Simulation summary

Within r²SCAN, Co3Ge4 (Pnma, no. 62) is found to have a (ρλ)_max (worst transport axis) of 119 ×10⁻¹⁶ Ω m². Ba4BiAs2 (I-42d, no. 122) was studied in r²SCAN+rVV10, where its (ρλ)_max (worst transport axis) equals 49.9 ×10⁻¹⁶ Ω m². Within r²SCAN, Na3Mn2ZrSe6 (C2/m, no. 12) is found to have a (ρλ)_max (worst transport axis) of 212 ×10⁻¹⁶ Ω m² and a transport spin polarization Pt of 100 %. Sr2Au2Al3 (C2/m, no. 12) was studied in r²SCAN, where its (ρλ)_max (worst transport axis) equals 26.5 ×10⁻¹⁶ Ω m². Within r²SCAN, Sc4Rh2PdZn (R-3m) is found to have a (ρλ)_max (worst transport axis) of 12.1 ×10⁻¹⁶ Ω m². Within r²SCAN, YCu2GaSi (I4mm, no. 107) is found to have a (ρλ)_max (worst transport axis) of 14.5 ×10⁻¹⁶ Ω m². MnCu4Zn15 (P4/mmm, no. 123) was studied in r²SCAN, where its (ρλ)_max (worst transport axis) equals 13.5 ×10⁻¹⁶ Ω m² and its transport spin polarization Pt equals 35 %. Within r²SCAN, LaMg4Pd2 (Cmmm, no. 65) is found to have a (ρλ)_max (worst transport axis) of 17.7 ×10⁻¹⁶ Ω m². Within r²SCAN, Ba3Pd3Zn (C2/m) is found to have a (ρλ)_max (worst transport axis) of 59.1 ×10⁻¹⁶ Ω m². Within r²SCAN, Ti4Pd4Zn (I4/mmm, no. 139) is found to have a (ρλ)_max (worst transport axis) of 20.4 ×10⁻¹⁶ Ω m². Ti2PdPtCu2Ga2 (P-4m2, no. 115) was studied in r²SCAN, where its (ρλ)_max (worst transport axis) equals 25.8 ×10⁻¹⁶ Ω m². Within r²SCAN, CuAuSe3 (Pnma) is found to have a (ρλ)_max (worst transport axis) of 195 ×10⁻¹⁶ Ω m². Within r²SCAN, Ce2Fe17H3 (R-3m) is found to have a (ρλ)_max (worst transport axis) of 27.4 ×10⁻¹⁶ Ω m² and a transport spin polarization Pt of 82 %. Within r²SCAN, Ca2CoNi3Ge4 (P-4m2, no. 115) is found to have a (ρλ)_max (worst transport axis) of 31.7 ×10⁻¹⁶ Ω m². Ba3In8Ge3 (Immm, no. 71) was studied in r²SCAN, where its (ρλ)_max (worst transport axis) equals 31.1 ×10⁻¹⁶ Ω m². Within r²SCAN, BaCaCuSi3 (Fmmm) is found to have a (ρλ)_max (worst transport axis) of 114 ×10⁻¹⁶ Ω m².